First-principles data

initially bare Al(111), after adsorbing 4.8 I per nm², reaction HI(g) → I(surface) + 1/2 H2(g), 0.83 nm² cell
functional: rev-vdW-DF2//r2SCAN+rVV10
remark: r2SCAN+rVV10 missed its lab check
mean energy of reaction for building up this coverage from zero: -1.38 eV

ZrO2 with the monoclinic P21/c structure, Mg acceptors on 3.12% of the cation sublattice, O-site vacancies (1.56%) providing charge compensation, in-plane lattice fixed to the polar phase's (001) plane at +3% biaxial strain, most stable orientation of this phase, one Zr31MgO63 special quasirandom structure
functional: LDA
remark: not checked against measurements
average clamped static dielectric constant: 19.3
static out-of-plane κ at fixed strain, long and twofold axes in the film plane: 21.1
orientationally averaged ε∞: 5.19
lowest eigenvalue of the clamped static dielectric tensor: 16.7
intermediate principal static dielectric constant at constant strain: 20.2
maximum principal value of the clamped static dielectric tensor (constant strain): 21.1

gas-phase dissociative ionization e⁻ + Hf(NMe2)3 → Hf(NMe2)2 + NMe2⁺ + 2 e⁻
functional: r2SCAN-D4//ωB97X-D3(BJ)
remark: not checked against measurements; a ground state's spin is unsure; the ion is taken intact, though it has a lower isomer
thermochemical reaction threshold ΔE(0 K): 12.53 eV

bare TiN(100), reaction pyridine → C5H4N* + H* (by C-H scission, on the surface's metal atoms), 1.16 nm² cell
functional: r2SCAN+rVV10
remark: not checked against measurements; its electronic state is in doubt
ΔE_rxn (separated reactants → adsorbed products): -0.69 eV

perovskite SrTiO3 with 1 Hf for Ti in 4 formula units, (111) film clamped to the lattice of SrRuO3, space group P1
functional: r2SCAN+rVV10
remark: not checked against measurements; for one orientation of the dopants
energy of the strained cell relative to the stress-free cell: 11.8 meV per formula unit
mean biaxial stress (negative if compressive): -3.1 GPa
externally imposed biaxial lattice strain (tension taken as positive): -0.91 %

Cu(100), with half a layer of Cl in fourfold hollows (c(2×2)), reaction Cl* + H2 → H* + HCl, 1.01 nm² cell, gas at 10 Pa
functional: transition-state theory on r2SCAN+rVV10
remark: this method missed its lab check on barriers
Arrhenius parameter Ea for the rate constant from the adsorbed state at 250 °C: 1.28 eV
log10 of the first-order pre-exponential factor for reaction of the adsorbed species in s⁻¹ at 250 °C: 9.0
decadic logarithm of the rate coefficient in s⁻¹ for reaction out of the adsorbed state at 250 °C: -3.3
decadic logarithm of the reverse reaction rate constant, k in s⁻¹, at 250 °C: 5.9
log10 of the reaction probability per surface collision at 250 °C: -15.3

polar orthorhombic ZrO2 whose cation sites are 6.25% Ga and 6.25% Sc, with 3.12% of the O sites vacant to compensate, cell and ions relaxed to zero stress, single Zr28Ga2Sc2O62 SQS cell, single-domain state, 1 along the long axis, 3 along P measured from the fluorite phase
functional: PBEsol
remark: not checked against measurements; the polar phase is strongly distorted
piezoelectric modulus e31: -1.38 C/m²
piezoelectric modulus e32: -2.89 C/m²
piezoelectric modulus e15: -0.13 C/m²
piezoelectric modulus e24: 1.01 C/m²

chlorine-passivated silicon (001) 2×1 surface with one buried P atom just under the reaction site, reaction GeH4(g) + Cl* → H* + GeH3Cl(g) (exchange with a surface group; the two bonds swap partners) at a surface Si atom, 2.36 nm² supercell
functional: r2SCAN+rVV10
remark: not checked against measurements
pre-reaction adsorption energy, negative when bound: -0.14 eV
energy change on going from the separated reactants to the separated products: 0.27 eV
reaction energy excluding product desorption (separated reactants to adsorbed products): 0.38 eV